Simulation summary

crystal & space group & functional & remark & magnetic moment per atom [μB/atom] \\
\hline
PtNiO2 & R-3m, #166 & r²SCAN & not the ground state & 0.27 \\